First-principles data

compound; space group; system; theory; calculated electronic band gap [eV]
trigonal Mg4H2O5; P-3m1, No. 164; +1.5% strain applied along the [1-100] axis; GW (G0W0 from PBE); 6.83